DFT results

DFT-r2SCAN gives H interstitial in amorphous In-Ga-Zn-O (In:Ga:Zn = 2:3:1) (174-atom cell, configuration 3, Fermi energy at the conduction band edge, ½H2 reference) (remark: a learned potential made the glass; not checked against measurements) a formation energy at the most stable site (charge +1) of -0.90 eV and a formation energy at the most stable site (charge -1, counting only the hydride at -1) of 0.77 eV.
optB86b-vdW gives monolayer GaSe-type AlS on a polar monolayer of CuInP2S6 (√3×√3 on 1×1 cells, rotated by 30°, the polar layer strained to fit, the polar layer's dipole towards GaSe-type AlS, which lies on its side with the Cu) (remark: not checked against measurements) an interlayer binding energy of 20.93 meV/Å², an interlayer spacing between the facing atomic planes of 3.160 Å and an electrostatic potential step (vacuum above minus below) of 0.494 V.
DFT-HSE06 predicts that a Ni-on-Al substitution (NiAl) in α-Al2O3 (global-minimum configuration found for each charge state) (remark: not checked against measurements) has a relaxation volume (charge -1, Fermi level at the valence band top) of 4.7 Å³ and a relaxation volume (charge -1, Fermi level at the conduction band bottom) of -3.5 Å³.
r2SCAN+rVV10 gives an M-phase (P21/c) HfO2 (001) film with 6 layers of metal ions and vacuum on both sides (biaxial strain ε = -1.5%, bare surfaces) (remark: not checked against measurements; the k-mesh can miss a band edge) an electron affinity (from the bulk band edge, mean of both faces) of 3.34 eV.
r2SCAN on r2SCAN+rVV10 geometries gives a surface O atom (bonded to 3 Mo, and to Si of the adsorbate; 0.3 Å above the adsorbate-free surface's top heavy atom; one of 2 alike) beside reacted Si2Cl6 (split into Cl4Si2 (on O) and 2 × Cl (on Mo)) on Mo(110) surface with a 1/2 ML (2×1) oxygen overlayer in threefold sites (θ = 0.89 nm⁻²) (remark: other products may be lower) a Bader charge of O (ground state) of -1.45 e, a Bader charge of O (with the core hole, counting its charge) of -0.92 e and a range of the initial-state O 1s shifts over the like atoms (highest less lowest) of 0.15 eV.
rev-vdW-DF2//r2SCAN+rVV10 gives the etch step CH2F2(g) → CH2F (on 1 Ge) + F (on 1 Ge) (CH2F2 breaking its C-F bond) on bare Ge(100), with buckled dimers (p(2×2)) (1.28 nm² cell) (remark: not checked against measurements) an activation barrier (from the adsorbed state) of 0.70 eV, a transition-state energy (relative to the separated reactants) of 0.45 eV, a reverse barrier of 1.81 eV and an overall barrier (largest rise from any state to a later one) of 0.70 eV.
r2SCAN on r2SCAN+rVV10 geometries gives a P atom (in PH2; bonded to 2 H, and to Si of the surface) of reacted PH3 (split into PH2 (on Si) and H (on N)) on bare β-Si3N4(0001) (coverage 0.67 per nm²) (remark: the surface is metastable, as it has a lower form; other products may be lower) a Bader charge of P (ground state) of 0.38 e, a Bader charge of P (with the core hole, counting its charge) of -0.18 e and an adsorbate's gain of Bader electrons with the core hole (which overstates the charge transfer) of 0.35.
PBE0-D3(BJ)//ωB97X-D3(BJ) gives the gas-phase ion-pair formation e⁻ + ZnMe(NMe2) → Zn(NMe2)⁺ + CH3⁻ + e⁻ (remark: not checked against measurements) a thermochemical threshold energy at 0 K of 10.35 eV.
scalar-relativistic LDA gives a pair of neutral Rb and Pd atoms in vacuum (ΔE = E_pair − ΣE_atom, lowest electronic state identified) (remark: not checked against measurements) an interaction energy (0.3 Å apart) of 10214.6 eV, an interaction energy (0.35 Å apart) of 6912.6 eV, an interaction energy (0.4 Å apart) of 4911.3 eV, an interaction energy (0.45 Å apart) of 3456.9 eV, an interaction energy (0.5 Å apart) of 2480.7 eV and an interaction energy (0.6 Å apart) of 1388.4 eV.
r2SCAN+rVV10 predicts that the reaction O-H* + MoO2Cl2 → O-MoO2Cl* + HCl (first ligand exchange) on GaN(0001), with OH on three in four of the top Ga atoms and H2O on the rest (1.05 nm² slab cell) (remark: other bonds change too; the polar slab has an unscreened field) has a Bader charge of the reacting H atom at the transition state of 0.48 e, a Bader charge of the reacting Mo atom at the transition state of 2.61 e and a Bader charge of the reacting Cl atom at the transition state of -0.54 e.
B2GP-PLYP-D3(BJ)//ωB97X-D3(BJ) gives the gas-phase dissociative electron attachment e⁻ + Rh(OMe)2 → Rh(OMe) + OCH3⁻ (remark: not checked against measurements) a thermochemical threshold energy at 0 K of 1.57 eV.
DFT-r2SCAN predicts that an In atom (bonded to 5 O at 2.02 to 2.27 Å) (the higher in coupling of 2 such) in amorphous 2:2:1 indium-gallium-zinc oxide (quenched sample no. 4, free of defects) (remark: such values missed their lab check, which had only other elements; a learned potential made the glass) has a quadrupole coupling C_Q of ¹¹⁵In of 286 MHz and a field-gradient asymmetry η of 0.53.
rev-vdW-DF2 gives S substituting for one Al atom at a depth of 2.2 Å in Al/Ir-terminated IrAl(110) a height of S above the clean surface's top atoms of -1.86 Å, a displacement of S from the lattice site of 0.45 Å, a distance from S to the nearest Ir of 2.28 Å, a Bader charge of S of -0.22 e and a largest displacement of a host atom of 0.19 Å.
r2SCAN+rVV10 on rescaled rev-vdW-DF2 geometries gives a layer of atomic F on the Ir(111) surface (F coverage of 5.2 atoms/nm²) (remark: the same calculation in rev-vdW-DF2 missed its lab check on pure metals; metastable, as a structure with another adatom moved lies lower) a mean adsorption energy per F atom (F taken from gaseous HF minus ½ H2, negative if exothermic) of 0.20 eV.
B2GP-PLYP-D3(BJ)//ωB97X-D3(BJ) predicts that the gas-phase dissociative electron attachment e⁻ + SnEt4 → SnEt3 + C2H5⁻ (remark: not checked against measurements) has a thermochemical threshold energy at 0 K of 3.07 eV.
r2SCAN-D4//PBE0-D3(BJ) predicts that the gas-phase reaction GaCl2(NiPr2) → GaHCl2 + iPrN=CMe2 (remark: not checked against measurements) has a reaction enthalpy at 298 K of 102.4 kJ/mol.